Simulation summary

| Formula | Space group | System | Functional | Remark | WF [eV] |
|---|---|---|---|---|---|
| (0001)-oriented AuCu2Sn4 surface | #166 | t_film = 8.9 Å | HSE06 | doubtful | 4.43 |